Relaxed structures from a DFT study of RuCp2 adsorbed on AlN(10-10), with one F on each top Al and one H on each top N

They can include metastable forms and reference structures, such as a clean host or a free molecule. Learned potentials proposed many of the starting structures, and made any amorphous part.

A slab (Al48C10F12H22N48Ru), relaxed in r2SCAN+rVV10 with the first 60 atoms held:
141
Lattice="10.556 0 0 -4.6852 8.7729 0 0 0 33" pbc="T T F"
F 1.662 0.183 5
F 4.399 1.645 5
F 7.137 3.107 5
F -0.681 4.57 5
F 2.057 6.031 5
F 4.794 7.494 5
H 8.136 1.237 5.637
H 0.318 2.699 5.636
H 3.056 4.161 5.636
H 5.794 5.623 5.637
H -2.025 7.085 5.637
H 0.713 8.548 5.637
Al 1.38 0.71 6.552
N 8.307 0.917 6.597
Al 4.118 2.172 6.552
N 0.489 2.379 6.597
Al 6.856 3.635 6.552
N 3.227 3.841 6.597
Al -0.963 5.097 6.552
N 5.964 5.304 6.597
Al 1.775 6.559 6.552
N -1.854 6.766 6.597
Al 4.513 8.021 6.552
N 0.884 8.228 6.597
Al 6.636 0.751 7.45
Al -1.182 2.213 7.45
Al 1.556 3.675 7.45
Al 4.294 5.137 7.45
Al -3.524 6.599 7.45
Al -0.787 8.061 7.45
N 3.015 0.944 7.467
N 5.753 2.406 7.467
N -2.066 3.868 7.467
N 0.672 5.33 7.467
N 3.41 6.792 7.467
N -4.408 8.254 7.467
N 6.924 0.213 9.236
N -0.894 1.675 9.236
N 1.843 3.137 9.236
N 4.581 4.599 9.236
N -3.237 6.062 9.236
N -0.499 7.524 9.236
Al 0 0 9.25
Al 2.738 1.462 9.25
Al 5.476 2.924 9.25
Al -2.342 4.386 9.25
Al 0.395 5.848 9.25
Al 3.133 7.311 9.25
Al 5.278 0.001 10.14
Al 8.015 1.463 10.14
Al 0.197 2.925 10.14
Al 2.935 4.387 10.14
Al 5.673 5.849 10.14
Al -2.146 7.311 10.14
N 1.646 0.213 10.15
N 4.383 1.675 10.15
N 7.121 3.137 10.151
N -0.697 4.6 10.151
N 2.041 6.062 10.15
N 4.779 7.524 10.15
Al 1.368 0.732 11.941
N 8.293 0.944 11.929
Al 4.104 2.193 11.938
N 0.476 2.406 11.929
Al 6.844 3.656 11.939
N 3.21 3.868 11.929
Al -0.972 5.12 11.939
N 5.95 5.33 11.929
Al 1.764 6.581 11.941
N -1.867 6.794 11.928
Al 4.501 8.043 11.941
N 0.869 8.254 11.929
Al 6.647 0.729 12.828
N 3.014 0.944 12.846
Al -1.169 2.192 12.828
N 5.751 2.403 12.837
Al 1.566 3.655 12.83
N -2.062 3.868 12.837
Al 4.301 5.119 12.826
N 0.672 5.331 12.846
Al -3.514 6.583 12.826
N 3.409 6.794 12.845
Al -0.775 8.042 12.831
N -4.409 8.256 12.845
Al 10.544 0.013 14.635
N 6.927 0.209 14.613
Al 2.726 1.482 14.631
N -0.893 1.67 14.612
Al 5.46 2.947 14.617
N 1.84 3.136 14.615
Al -2.353 4.412 14.617
N 4.573 4.598 14.606
Al 0.386 5.869 14.632
N -3.232 6.067 14.605
Al 3.129 7.327 14.636
N -0.496 7.525 14.616
N 7.13 3.119 15.445
N 1.66 0.186 15.485
Al 8.018 1.459 15.507
N 4.399 1.649 15.48
Al 0.205 2.902 15.527
Al 2.945 4.366 15.528
N -0.685 4.572 15.481
Al 5.689 5.819 15.519
N 2.055 6.034 15.487
Al -2.134 7.291 15.527
N 4.798 7.488 15.488
Al 0.607 8.755 15.527
H 1.487 0.495 16.449
H 4.232 1.975 16.439
H 6.963 3.434 16.408
H -0.863 4.89 16.44
H 1.896 6.353 16.45
H 4.654 7.754 16.474
F 6.019 5.204 17.028
F 8.237 1.059 17.102
F 0.479 2.38 17.087
F 3.213 3.828 17.082
F -1.846 6.773 17.083
F 0.891 8.239 17.087
H 10.116 0.311 18.43
H 3.047 7.821 18.388
C 3.97 7.41 18.771
C 5.243 8.083 18.793
C 4.138 6.137 19.403
C 6.182 7.218 19.439
H 3.373 5.387 19.532
H -3.327 7.424 19.598
C 5.498 6.025 19.816
H 5.94 5.173 20.31
Ru 4.581 7.725 20.828
H 6.917 0.557 21.48
H 9.318 1.78 21.551
C 7.818 0.158 21.919
C 9.09 0.806 21.957
C 3.265 7.661 22.56
C 5.325 8.71 22.621
H 2.479 6.935 22.697
H 0.496 0.142 22.811
C 4.62 7.524 22.994
H 5.036 6.677 23.517

A slab (Al48C10F12H22N48Ru), relaxed in r2SCAN+rVV10 with the first 60 atoms held:
141
Lattice="10.556 0 0 -4.6852 8.7729 0 0 0 33" pbc="T T F"
F 1.662 0.183 5
F 4.399 1.645 5
F 7.137 3.107 5
F -0.681 4.57 5
F 2.057 6.031 5
F 4.794 7.494 5
H 8.136 1.237 5.637
H 0.318 2.699 5.636
H 3.056 4.161 5.636
H 5.794 5.623 5.637
H -2.025 7.085 5.637
H 0.713 8.548 5.637
Al 1.38 0.71 6.552
N 8.307 0.917 6.597
Al 4.118 2.172 6.552
N 0.489 2.379 6.597
Al 6.856 3.635 6.552
N 3.227 3.841 6.597
Al -0.963 5.097 6.552
N 5.964 5.304 6.597
Al 1.775 6.559 6.552
N -1.854 6.766 6.597
Al 4.513 8.021 6.552
N 0.884 8.228 6.597
Al 6.636 0.751 7.45
Al -1.182 2.213 7.45
Al 1.556 3.675 7.45
Al 4.294 5.137 7.45
Al -3.524 6.599 7.45
Al -0.787 8.061 7.45
N 3.015 0.944 7.467
N 5.753 2.406 7.467
N -2.066 3.868 7.467
N 0.672 5.33 7.467
N 3.41 6.792 7.467
N -4.408 8.254 7.467
N 6.924 0.213 9.236
N -0.894 1.675 9.236
N 1.843 3.137 9.236
N 4.581 4.599 9.236
N -3.237 6.062 9.236
N -0.499 7.524 9.236
Al 0 0 9.25
Al 2.738 1.462 9.25
Al 5.476 2.924 9.25
Al -2.342 4.386 9.25
Al 0.395 5.848 9.25
Al 3.133 7.311 9.25
Al 5.278 0.001 10.14
Al 8.015 1.463 10.14
Al 0.197 2.925 10.14
Al 2.935 4.387 10.14
Al 5.673 5.849 10.14
Al -2.146 7.311 10.14
N 1.646 0.213 10.15
N 4.383 1.675 10.15
N 7.121 3.137 10.151
N -0.697 4.6 10.151
N 2.041 6.062 10.15
N 4.779 7.524 10.15
Al 1.369 0.731 11.939
N 8.291 0.944 11.929
Al 4.108 2.195 11.939
N 0.475 2.406 11.929
Al 6.845 3.656 11.942
N 3.213 3.869 11.929
Al -0.974 5.119 11.942
N 5.949 5.329 11.929
Al 1.763 6.58 11.941
N -1.868 6.792 11.93
Al 4.5 8.042 11.939
N 0.871 8.255 11.929
Al 6.647 0.731 12.831
N 3.017 0.943 12.839
Al -1.173 2.195 12.826
N 5.753 2.406 12.846
Al 1.566 3.658 12.826
N -2.066 3.869 12.846
Al 4.304 5.118 12.831
N 0.671 5.331 12.846
Al 7.042 6.577 12.828
N 3.409 6.793 12.846
Al -0.774 8.041 12.829
N 6.147 8.252 12.838
Al 10.543 0.021 14.62
N 6.924 0.213 14.616
Al 2.728 1.484 14.62
N 9.657 1.673 14.606
Al 5.465 2.945 14.631
N 1.847 3.14 14.606
Al -2.347 4.405 14.637
N 4.581 4.6 14.616
Al 0.383 5.862 14.637
N 7.319 6.057 14.612
Al 3.121 7.331 14.632
N -0.495 7.521 14.612
N 1.659 0.188 15.455
Al 8.026 1.445 15.524
N 4.395 1.649 15.481
Al 0.213 2.895 15.518
N 7.134 3.112 15.486
Al 2.944 4.368 15.525
N -0.678 4.564 15.491
Al 5.686 5.83 15.529
N 2.055 6.037 15.487
Al -2.138 7.297 15.512
N 4.794 7.499 15.481
Al 0.602 8.752 15.529
H 1.49 0.504 16.417
H 4.221 1.964 16.442
H 6.975 3.433 16.448
H 1.875 6.346 16.449
H 4.629 7.82 16.442
H -0.831 4.853 16.47
F 0.541 2.276 17.032
F 8.318 0.942 17.087
F 3.202 3.845 17.086
F 5.942 5.305 17.088
F -1.891 6.833 17.082
F 0.897 8.25 17.088
H -1.365 3.04 18.431
H 1.029 4.295 18.402
C -1.165 4.029 18.818
C 0.109 4.698 18.801
C -2.094 4.875 19.502
C -0.046 5.951 19.474
H 0.723 6.693 19.618
H 7.417 4.665 19.668
C -1.401 6.055 19.907
H -1.834 6.892 20.433
Ru -0.478 4.32 20.855
H 1.862 2.669 21.419
H -0.554 1.472 21.491
C -0.307 2.43 21.922
C 0.972 3.063 21.884
C -1.204 3.289 22.628
C 0.867 4.314 22.567
H 1.664 5.026 22.713
H 8.31 3.091 22.829
C -0.479 4.454 23.027
H -0.876 5.289 23.583

A slab (Al48C10F12H22N48Ru), relaxed in r2SCAN+rVV10 with the first 60 atoms held:
141
Lattice="10.556 0 0 -4.6852 8.7729 0 0 0 33" pbc="T T F"
F 1.662 0.183 5
F 4.399 1.645 5
F 7.137 3.107 5
F -0.681 4.57 5
F 2.057 6.031 5
F 4.794 7.494 5
H 8.136 1.237 5.637
H 0.318 2.699 5.636
H 3.056 4.161 5.636
H 5.794 5.623 5.637
H -2.025 7.085 5.637
H 0.713 8.548 5.637
Al 1.38 0.71 6.552
N 8.307 0.917 6.597
Al 4.118 2.172 6.552
N 0.489 2.379 6.597
Al 6.856 3.635 6.552
N 3.227 3.841 6.597
Al -0.963 5.097 6.552
N 5.964 5.304 6.597
Al 1.775 6.559 6.552
N -1.854 6.766 6.597
Al 4.513 8.021 6.552
N 0.884 8.228 6.597
Al 6.636 0.751 7.45
Al -1.182 2.213 7.45
Al 1.556 3.675 7.45
Al 4.294 5.137 7.45
Al -3.524 6.599 7.45
Al -0.787 8.061 7.45
N 3.015 0.944 7.467
N 5.753 2.406 7.467
N -2.066 3.868 7.467
N 0.672 5.33 7.467
N 3.41 6.792 7.467
N -4.408 8.254 7.467
N 6.924 0.213 9.236
N -0.894 1.675 9.236
N 1.843 3.137 9.236
N 4.581 4.599 9.236
N -3.237 6.062 9.236
N -0.499 7.524 9.236
Al 0 0 9.25
Al 2.738 1.462 9.25
Al 5.476 2.924 9.25
Al -2.342 4.386 9.25
Al 0.395 5.848 9.25
Al 3.133 7.311 9.25
Al 5.278 0.001 10.14
Al 8.015 1.463 10.14
Al 0.197 2.925 10.14
Al 2.935 4.387 10.14
Al 5.673 5.849 10.14
Al -2.146 7.311 10.14
N 1.646 0.213 10.15
N 4.383 1.675 10.15
N 7.121 3.137 10.151
N -0.697 4.6 10.151
N 2.041 6.062 10.15
N 4.779 7.524 10.15
Al 1.37 0.732 11.94
N 8.291 0.944 11.929
Al 4.106 2.194 11.942
N 0.475 2.406 11.929
Al 6.843 3.655 11.941
N 3.212 3.868 11.929
Al -0.974 5.119 11.939
N 5.949 5.329 11.929
Al 1.764 6.58 11.94
N -1.868 6.793 11.929
Al 4.501 8.042 11.939
N 0.87 8.255 11.929
Al 6.646 0.732 12.83
N 3.015 0.945 12.848
Al -1.171 2.193 12.827
N 5.751 2.406 12.848
Al 1.567 3.655 12.83
N -2.065 3.868 12.839
Al 4.304 5.116 12.83
N 0.672 5.33 12.843
Al -3.514 6.58 12.826
N 3.41 6.792 12.842
Al -0.776 8.043 12.83
N -4.409 8.254 12.839
Al 10.544 0.018 14.623
N 6.922 0.215 14.613
Al 2.729 1.48 14.636
N -0.893 1.674 14.609
Al 5.465 2.942 14.637
N 1.846 3.135 14.614
Al -2.351 4.407 14.622
N 4.581 4.596 14.614
Al 0.384 5.87 14.626
N 7.318 6.059 14.609
Al 3.121 7.332 14.626
N -0.5 7.525 14.612
N 1.655 0.182 15.479
Al 8.03 1.442 15.524
N 4.398 1.647 15.497
Al 0.208 2.906 15.521
N 7.142 3.113 15.479
Al 2.945 4.368 15.527
N -0.682 4.573 15.475
Al 5.682 5.83 15.522
N 2.054 6.036 15.476
Al -2.136 7.287 15.524
N 4.792 7.497 15.476
Al 0.605 8.75 15.533
H 1.469 0.494 16.44
H 6.987 3.441 16.439
H -0.858 4.892 16.435
H 1.883 6.358 16.435
H 4.624 7.819 16.436
H 4.234 1.951 16.467
F 8.315 0.896 17.071
F 0.481 2.39 17.079
F 3.209 3.872 17.092
F 5.957 5.316 17.079
F -1.839 6.739 17.068
F 0.902 8.194 17.074
H 2.925 0.598 17.854
H 6.034 2.361 17.85
C 2.87 0.669 18.928
C 6.014 2.428 18.926
H 1.797 2.602 19.267
H 4.952 4.36 19.298
H 7.066 0.549 19.525
H -0.789 7.56 19.559
C 2.281 1.732 19.68
C 5.434 3.482 19.696
C 6.558 1.454 19.818
C -1.286 8.476 19.837
Ru 4.408 1.611 20.13
C 2.448 1.42 21.063
C 6.312 1.907 21.149
C 5.62 3.157 21.074
C 3.137 0.17 21.16
H 2.11 2.022 21.891
H 5.297 3.753 21.913
H 6.602 1.398 22.054
H -1.278 8.439 22.074

A slab (Al48C10F12H22N48Ru), relaxed in r2SCAN+rVV10 with the first 60 atoms held:
141
Lattice="10.556 0 0 -4.6852 8.7729 0 0 0 33" pbc="T T F"
F 1.662 0.183 5
F 4.399 1.645 5
F 7.137 3.107 5
F -0.681 4.57 5
F 2.057 6.031 5
F 4.794 7.494 5
H 8.136 1.237 5.637
H 0.318 2.699 5.636
H 3.056 4.161 5.636
H 5.794 5.623 5.637
H -2.025 7.085 5.637
H 0.713 8.548 5.637
Al 1.38 0.71 6.552
N 8.307 0.917 6.597
Al 4.118 2.172 6.552
N 0.489 2.379 6.597
Al 6.856 3.635 6.552
N 3.227 3.841 6.597
Al -0.963 5.097 6.552
N 5.964 5.304 6.597
Al 1.775 6.559 6.552
N -1.854 6.766 6.597
Al 4.513 8.021 6.552
N 0.884 8.228 6.597
Al 6.636 0.751 7.45
Al -1.182 2.213 7.45
Al 1.556 3.675 7.45
Al 4.294 5.137 7.45
Al -3.524 6.599 7.45
Al -0.787 8.061 7.45
N 3.015 0.944 7.467
N 5.753 2.406 7.467
N -2.066 3.868 7.467
N 0.672 5.33 7.467
N 3.41 6.792 7.467
N -4.408 8.254 7.467
N 6.924 0.213 9.236
N -0.894 1.675 9.236
N 1.843 3.137 9.236
N 4.581 4.599 9.236
N -3.237 6.062 9.236
N -0.499 7.524 9.236
Al 0 0 9.25
Al 2.738 1.462 9.25
Al 5.476 2.924 9.25
Al -2.342 4.386 9.25
Al 0.395 5.848 9.25
Al 3.133 7.311 9.25
Al 5.278 0.001 10.14
Al 8.015 1.463 10.14
Al 0.197 2.925 10.14
Al 2.935 4.387 10.14
Al 5.673 5.849 10.14
Al -2.146 7.311 10.14
N 1.646 0.213 10.15
N 4.383 1.675 10.15
N 7.121 3.137 10.151
N -0.697 4.6 10.151
N 2.041 6.062 10.15
N 4.779 7.524 10.15
Al 1.368 0.731 11.94
N 8.293 0.944 11.929
Al 4.107 2.195 11.938
N 0.474 2.405 11.929
Al 6.844 3.656 11.94
N 3.213 3.869 11.929
Al -0.975 5.118 11.939
N 5.95 5.33 11.929
Al 1.765 6.581 11.94
N -1.869 6.792 11.929
Al 4.502 8.043 11.941
N 0.871 8.255 11.929
Al 6.648 0.73 12.83
N 3.016 0.944 12.839
Al -1.171 2.192 12.83
N 5.753 2.405 12.842
Al 1.566 3.655 12.826
N -2.065 3.868 12.843
Al 4.304 5.119 12.829
N 0.672 5.329 12.839
Al -3.515 6.58 12.83
N 3.41 6.793 12.847
Al -0.776 8.042 12.826
N -4.409 8.255 12.847
Al -0.01 0.017 14.636
N 6.927 0.211 14.614
Al 2.73 1.482 14.621
N 9.662 1.672 14.614
Al 5.465 2.946 14.626
N 1.843 3.135 14.609
Al -2.354 4.407 14.627
N 4.581 4.601 14.612
Al 0.383 5.867 14.621
N -3.238 6.063 14.612
Al 3.125 7.329 14.636
N -0.497 7.523 14.609
N 1.667 0.188 15.477
Al 8.026 1.443 15.528
N 4.398 1.649 15.475
Al 0.207 2.904 15.523
N 7.135 3.111 15.475
Al 2.945 4.364 15.523
N -0.683 4.572 15.476
Al 5.685 5.826 15.533
N 2.05 6.03 15.476
Al -2.131 7.29 15.523
N 4.793 7.496 15.496
Al 0.604 8.754 15.523
H 1.515 0.516 16.438
H 4.224 1.968 16.435
H 6.963 3.433 16.435
H -0.85 4.895 16.436
H 1.861 6.34 16.437
H 4.63 7.8 16.467
F 8.292 0.946 17.092
F 0.481 2.388 17.081
F 3.24 3.821 17.069
F 5.983 5.269 17.074
F -1.843 6.744 17.069
F 0.882 8.241 17.08
H 3.229 6.612 17.862
H -4.173 8.299 17.855
C 3.224 6.595 18.94
C -4.155 8.3 18.933
H -0.491 1.449 19.442
H 4.259 4.666 19.394
H -3.114 6.377 19.396
H 2.183 8.504 19.458
C -0.011 0.544 19.777
C 3.782 5.563 19.755
C -3.599 7.271 19.753
C 2.677 7.605 19.789
Ru 4.821 7.437 20.14
C 0.212 0.141 21.129
C 3.578 5.936 21.117
C 2.898 7.194 21.138
C -3.797 7.654 21.113
H -0.076 0.694 22.009
H 3.881 5.366 21.981
H -3.487 7.091 21.98
H 2.599 7.737 22.021

A slab (Al48C10F12H22N48Ru), relaxed in r2SCAN+rVV10 with the first 60 atoms held:
141
Lattice="10.556 0 0 -4.6852 8.7729 0 0 0 33" pbc="T T F"
F 1.662 0.183 5
F 4.399 1.645 5
F 7.137 3.107 5
F -0.681 4.57 5
F 2.057 6.031 5
F 4.794 7.494 5
H 8.136 1.237 5.637
H 0.318 2.699 5.636
H 3.056 4.161 5.636
H 5.794 5.623 5.637
H -2.025 7.085 5.637
H 0.713 8.548 5.637
Al 1.38 0.71 6.552
N 8.307 0.917 6.597
Al 4.118 2.172 6.552
N 0.489 2.379 6.597
Al 6.856 3.635 6.552
N 3.227 3.841 6.597
Al -0.963 5.097 6.552
N 5.964 5.304 6.597
Al 1.775 6.559 6.552
N -1.854 6.766 6.597
Al 4.513 8.021 6.552
N 0.884 8.228 6.597
Al 6.636 0.751 7.45
Al -1.182 2.213 7.45
Al 1.556 3.675 7.45
Al 4.294 5.137 7.45
Al -3.524 6.599 7.45
Al -0.787 8.061 7.45
N 3.015 0.944 7.467
N 5.753 2.406 7.467
N -2.066 3.868 7.467
N 0.672 5.33 7.467
N 3.41 6.792 7.467
N -4.408 8.254 7.467
N 6.924 0.213 9.236
N -0.894 1.675 9.236
N 1.843 3.137 9.236
N 4.581 4.599 9.236
N -3.237 6.062 9.236
N -0.499 7.524 9.236
Al 0 0 9.25
Al 2.738 1.462 9.25
Al 5.476 2.924 9.25
Al -2.342 4.386 9.25
Al 0.395 5.848 9.25
Al 3.133 7.311 9.25
Al 5.278 0.001 10.14
Al 8.015 1.463 10.14
Al 0.197 2.925 10.14
Al 2.935 4.387 10.14
Al 5.673 5.849 10.14
Al -2.146 7.311 10.14
N 1.646 0.213 10.15
N 4.383 1.675 10.15
N 7.121 3.137 10.151
N -0.697 4.6 10.151
N 2.041 6.062 10.15
N 4.779 7.524 10.15
Al 1.369 0.732 11.942
N 8.294 0.944 11.929
Al 4.105 2.193 11.941
N 0.475 2.406 11.929
Al 6.845 3.657 11.939
N 3.212 3.868 11.929
Al -0.974 5.119 11.94
N 5.951 5.331 11.929
Al 1.763 6.58 11.939
N -1.868 6.793 11.93
Al 4.503 8.043 11.94
N 0.869 8.255 11.929
Al 6.647 0.732 12.826
N 3.014 0.945 12.848
Al -1.17 2.193 12.83
N 5.753 2.406 12.84
Al 1.567 3.654 12.83
N -2.066 3.868 12.843
Al 4.304 5.117 12.827
N 0.672 5.33 12.843
Al -3.514 6.581 12.83
N 3.41 6.792 12.839
Al -0.777 8.043 12.83
N -4.408 8.256 12.848
Al -0.009 0.018 14.636
N 6.926 0.213 14.608
Al 2.728 1.479 14.637
N -0.892 1.674 14.614
Al 5.467 2.944 14.623
N 1.844 3.134 14.614
Al -2.354 4.409 14.627
N 4.581 4.598 14.61
Al 0.383 5.87 14.626
N -3.238 6.063 14.613
Al 3.121 7.33 14.621
N -0.5 7.525 14.612
N 1.66 0.185 15.497
Al 8.026 1.444 15.521
N 4.404 1.65 15.481
Al 0.208 2.907 15.527
N 7.136 3.112 15.476
Al 2.945 4.368 15.522
N -0.683 4.574 15.475
Al 5.682 5.826 15.525
N 2.055 6.035 15.475
Al -2.133 7.288 15.533
N 4.787 7.494 15.478
Al 0.608 8.751 15.524
H 4.248 1.977 16.442
H 6.962 3.429 16.437
H -0.855 4.896 16.435
H 1.887 6.359 16.434
H 4.6 7.806 16.439
H 1.497 0.49 16.467
F 8.3 0.931 17.079
F 0.474 2.411 17.091
F 3.223 3.854 17.079
F 5.977 5.29 17.073
F -1.833 6.731 17.073
F 0.903 8.196 17.065
H 3.352 0.771 17.842
H 6 8.001 17.868
C 3.338 0.85 18.917
C 5.952 8.084 18.942
H 9.703 1.317 19.261
H 2.416 2.856 19.279
H -0.428 7.679 19.525
H 6.847 6.142 19.592
C 10.126 0.42 19.683
C 2.837 1.948 19.681
C -0.87 8.619 19.813
C 6.415 7.093 19.86
Ru 1.684 0.157 20.132
C 10.273 0.112 21.069
C 3.609 0.325 21.142
C 3.006 1.62 21.06
C 6.189 7.592 21.179
H 9.978 0.744 21.892
H 2.73 2.243 21.896
H -0.819 8.576 22.05
H 6.426 7.079 22.098

A slab (Al48C10F12H22N48Ru), relaxed in r2SCAN+rVV10 with the first 60 atoms held:
141
Lattice="10.556 0 0 -4.6852 8.7729 0 0 0 33" pbc="T T F"
F 1.662 0.183 5
F 4.399 1.645 5
F 7.137 3.107 5
F -0.681 4.57 5
F 2.057 6.031 5
F 4.794 7.494 5
H 8.136 1.237 5.637
H 0.318 2.699 5.636
H 3.056 4.161 5.636
H 5.794 5.623 5.637
H -2.025 7.085 5.637
H 0.713 8.548 5.637
Al 1.38 0.71 6.552
N 8.307 0.917 6.597
Al 4.118 2.172 6.552
N 0.489 2.379 6.597
Al 6.856 3.635 6.552
N 3.227 3.841 6.597
Al -0.963 5.097 6.552
N 5.964 5.304 6.597
Al 1.775 6.559 6.552
N -1.854 6.766 6.597
Al 4.513 8.021 6.552
N 0.884 8.228 6.597
Al 6.636 0.751 7.45
Al -1.182 2.213 7.45
Al 1.556 3.675 7.45
Al 4.294 5.137 7.45
Al -3.524 6.599 7.45
Al -0.787 8.061 7.45
N 3.015 0.944 7.467
N 5.753 2.406 7.467
N -2.066 3.868 7.467
N 0.672 5.33 7.467
N 3.41 6.792 7.467
N -4.408 8.254 7.467
N 6.924 0.213 9.236
N -0.894 1.675 9.236
N 1.843 3.137 9.236
N 4.581 4.599 9.236
N -3.237 6.062 9.236
N -0.499 7.524 9.236
Al 0 0 9.25
Al 2.738 1.462 9.25
Al 5.476 2.924 9.25
Al -2.342 4.386 9.25
Al 0.395 5.848 9.25
Al 3.133 7.311 9.25
Al 5.278 0.001 10.14
Al 8.015 1.463 10.14
Al 0.197 2.925 10.14
Al 2.935 4.387 10.14
Al 5.673 5.849 10.14
Al -2.146 7.311 10.14
N 1.646 0.213 10.15
N 4.383 1.675 10.15
N 7.121 3.137 10.151
N -0.697 4.6 10.151
N 2.041 6.062 10.15
N 4.779 7.524 10.15
Al 1.369 0.732 11.94
N 8.293 0.945 11.929
Al 4.106 2.194 11.939
N 0.475 2.406 11.929
Al 6.846 3.656 11.941
N 3.212 3.868 11.929
Al -0.974 5.118 11.942
N 5.952 5.33 11.929
Al 1.763 6.58 11.94
N -1.868 6.792 11.929
Al 4.503 8.043 11.939
N 0.869 8.254 11.929
Al 6.647 0.731 12.827
N 3.015 0.943 12.843
Al -1.171 2.194 12.83
N 5.752 2.405 12.839
Al 1.566 3.656 12.83
N -2.065 3.869 12.848
Al 4.305 5.118 12.827
N 0.672 5.331 12.847
Al -3.512 6.579 12.83
N 3.411 6.792 12.839
Al -0.776 8.04 12.83
N -4.408 8.254 12.843
Al -0.01 0.021 14.627
N 6.924 0.21 14.609
Al 2.727 1.483 14.627
N -0.894 1.676 14.613
Al 5.464 2.942 14.622
N 1.843 3.138 14.612
Al -2.351 4.404 14.636
N 4.584 4.599 14.609
Al 0.386 5.866 14.636
N -3.234 6.06 14.614
Al 3.126 7.331 14.622
N -0.499 7.52 14.614
N 1.66 0.187 15.476
Al 8.026 1.439 15.524
N 4.398 1.648 15.476
Al 0.211 2.901 15.533
N 7.13 3.106 15.478
Al 2.951 4.365 15.523
N -0.681 4.571 15.496
Al 5.685 5.83 15.523
N 2.063 6.037 15.478
Al -2.134 7.292 15.528
N 4.794 7.497 15.476
Al 0.603 8.753 15.523
H 1.489 0.509 16.435
H 4.23 1.971 16.436
H 6.943 3.415 16.439
H 1.909 6.365 16.438
H 4.619 7.816 16.436
H -0.843 4.876 16.466
F 8.321 0.896 17.069
F 0.508 2.345 17.074
F 3.24 3.816 17.068
F 5.961 5.316 17.081
F -1.868 6.794 17.093
F 0.878 8.237 17.08
H 8.329 3.694 17.849
H 0.949 5.32 17.848
C 8.316 3.686 18.928
C 0.955 5.346 18.926
H 9.329 1.751 19.402
H 1.975 3.424 19.436
H 7.29 5.609 19.424
H -0.055 7.288 19.385
C 0.414 6.385 19.744
C 8.857 2.654 19.754
C 1.494 4.329 19.771
C 7.773 4.708 19.765
Ru -0.645 4.522 20.132
C 8.648 3.041 21.112
C 7.98 4.305 21.119
C 1.285 4.741 21.122
C 0.62 6.007 21.105
H 8.941 2.474 21.982
H 1.581 4.193 22.003
H 7.681 4.858 21.996
H 0.328 6.58 21.972
